Within DFT-r2SCAN, monoclinic ordered Ag2Ga2.5Al0.5 (P2/m, #10) is found to have a nearest neighbours (Ag–Ga) of 2.72 Å, a nearest neighbours (Ag–Ag) of 2.82 Å, a nearest neighbours (Al–Al) of 2.82 Å and a nearest neighbours (Ga–Ga) of 2.82 Å.
orthorhombic Fr2KInSb2 (francium potassium indium antimonide) (Ibam, #72) was studied in r2SCAN+rVV10, where its nearest neighbours (In–Sb) equals 2.93 Å, its nearest neighbours (K–Sb) equals 3.46 Å and its nearest neighbours (Fr–Sb) equals 3.86 Å.
Rb2Ta3MoO12 (R-3m) was studied in DFT-r2SCAN, where its nearest neighbours (Mo–O) equals 1.90 Å, its nearest neighbours (Ta–O) equals 1.97 Å and its nearest neighbours (Rb–O) equals 3.22 Å.
Within r2SCAN+rVV10, triclinic BaHfSe3 (barium hafnium selenide) (P-1, #2) is found to have a nearest neighbours (Hf–Se) of 2.66 Å and a nearest neighbours (Ba–Se) of 3.27 Å.
triclinic C18H13N3O (P-1, #2) was studied in r2SCAN+rVV10, where its nearest neighbours (C–H) equals 1.08 Å, its nearest neighbours (C–O) equals 1.23 Å, its nearest neighbours (C–N) equals 1.30 Å, its nearest neighbours (N–N) equals 1.36 Å and its nearest neighbours (C–C) equals 1.37 Å.
Within r2SCAN+rVV10, triclinic Cs3LuAs2S8 (P-1, #2) is found to have a nearest neighbours (As–S) of 2.12 Å, a nearest neighbours (Lu–S) of 2.71 Å and a nearest neighbours (Cs–S) of 3.34 Å.
monoclinic intermetallic Ir2ZnIn2 (C2/c, #15) was studied in DFT-r2SCAN, where its nearest neighbours (Ir–Zn) equals 2.48 Å and its nearest neighbours (Ir–In) equals 2.76 Å.
K2AgPuCl8 (P2/m) was studied in r2SCAN+rVV10, where its nearest neighbours (Ag–Cl) equals 2.37 Å, its nearest neighbours (Pu–Cl) equals 2.58 Å and its nearest neighbours (K–Cl) equals 3.02 Å.
rhombohedral Rb3NbTe3Se (R3m, #160) was studied in r2SCAN+rVV10, where its nearest neighbours (Nb–Se) equals 2.37 Å, its nearest neighbours (Nb–Te) equals 2.64 Å and its nearest neighbours (Rb–Se) equals 3.33 Å.
tetragonal Cs2CdSnF6 (cesium cadmium tin fluoride) (P4/mmm, #123) was studied in DFT-r2SCAN, where its nearest neighbours (Cd–F) equals 2.19 Å, its nearest neighbours (Sn–F) equals 2.31 Å and its nearest neighbours (Cs–F) equals 3.18 Å.
Cu3NiO6 (Cmmm) was studied in r2SCAN+U, where its nearest neighbours (Cu–O) equals 1.80 Å and its nearest neighbours (Ni–O) equals 1.94 Å.
RbAcMo2O7 (P4/mmm) was studied in r2SCAN+U, where its nearest neighbours (Mo–O) equals 1.73 Å, its nearest neighbours (Ac–O) equals 2.70 Å and its nearest neighbours (Rb–O) equals 3.14 Å.